Computed values

Calculations on the (11-20) surface plane of SrMg2N2 (P-3m1, #164) (7.3 Å film) with PBEsol (remark: doubtful: it includes the strain energy of another functional's geometry) yield a surface energy of 1.5 J/m^2.
Calculations on the (010) surface plane of Sc4AlGaN6 (C2/m, #12) (13.8 Å film) with vdW-DF-cx (remark: doubtful: it includes the strain energy of another functional's geometry) yield a surface energy of 3.1 J/m^2.
With PBEsol, we obtain for the (100) surface plane of Ti3MoSi2C6 (C2, #5) (14.5 Å film) a surface energy of 1.6 J/m^2.
With PBEsol, we obtain for the (100) surface plane of CaMn2Ge2 (I4/mmm, #139) (7.9 Å film) a surface energy of 1.6 J/m^2.
Calculations on the (11-20) surface of Al2PAs (P3m1) (9.8 Å film) with PBEsol yield a surface energy of 0.8 J/m^2.
Calculations on the (001) surface plane of FeB-type MnB (6.1 Å film) with PBEsol yield a surface energy of 3.7 J/m^2.
With PBE, we obtain for the (110) surface plane of B2 CuZn (6.3 Å film) a surface energy of 1.1 J/m^2.
With PET-MAD-S 1.6+D3(BJ) (machine-learned potential), we obtain for the (11-20) surface plane of ordered Cd0.6Zn0.4S0.6Se0.4 (R3m, #160) (8.1 Å film) a surface energy of 0.5 J/m^2.
With PBEsol, we obtain for the (010) surface plane of ordered GeS0.2Te0.8 (Cm, #8) (6.1 Å film) a surface energy of 0.4 J/m^2.
Calculations on the (110) surface plane of cubic AlSb (4.4 Å film) with optB86b-vdW (remark: doubtful: it includes the strain energy of another functional's geometry) yield a surface energy of 0.6 J/m^2.
Calculations on the (11-20) surface plane of YAlO3 (R-3c, #167) (5.3 Å film) with RPBE (remark: doubtful: it includes the strain energy of another functional's geometry) yield a surface energy of 1.1 J/m^2.
Calculations on the (110) surface plane of MnFeNi2 (P4/mmm, #123) (7.4 Å film) with SevenNet-0 (machine-learned potential) yield a surface energy of 1.6 J/m^2.
With PBEsol, we obtain for the (11-20) surface plane of TaNbC (P3m1, #156) (7.8 Å film) a surface energy of 3.5 J/m^2.
With r2SCAN+rVV10, we obtain for the (100) surface plane of MgPb (Pmma, #51) (16.0 Å film) (remark: doubtful: it includes the strain energy of another functional's geometry) a surface energy of 0.5 J/m^2.
With PET-OMAD-S (machine-learned potential), we obtain for the (001) surface plane of ordered Sc0.8In0.2N (I4/m, #87) (4.5 Å film) a surface energy of 1.1 J/m^2.
Calculations on the (110) surface plane of TiIn (P4/mmm, #123) (4.2 Å film) with PBE (remark: doubtful: it includes the strain energy of another functional's geometry) yield a surface energy of 1.2 J/m^2.
Calculations on the (11-20) surface of PdPtTe2 (P-3m1) (10.5 Å film) with WC (remark: doubtful: it includes the strain energy of another functional's geometry) yield a surface energy of 0.6 J/m^2.
With PBE, we obtain for the (100) surface of Ga5AsSb4 (Imm2) (8.7 Å film) a surface energy of 0.5 J/m^2.
With PET-OMat-S (machine-learned potential), we obtain for the (111) surface plane of fluorite-type CoSi2 (9.3 Å film) a surface energy of 1.3 J/m^2.
Calculations on the (11-20) surface plane of La2SbBi (R-3m, #166) (6.9 Å film) with PBEsol yield a surface energy of 1.0 J/m^2.
Calculations on the (001) surface plane of Pt2Mo-type VNi2 (Immm, #71) (11.3 Å film) with LDA yield a surface energy of 3.6 J/m^2.
Calculations on the (100) surface of epsilon-Cu3Sn (Pmmn) (4.3 Å film) with PBE (remark: doubtful: it includes the strain energy of another functional's geometry) yield a surface energy of 1.0 J/m^2.
Calculations on the (110) surface plane of Ru2CoNi (Pmmm, #47) (4.2 Å film) with MACE-MPA-0 (machine-learned potential) yield a surface energy of 1.9 J/m^2.
Calculations on the (010) surface of H-LaBO3 (P21/m) (5.1 Å film) with MACE-MPA-0 (machine-learned potential) yield a surface energy of 1.1 J/m^2.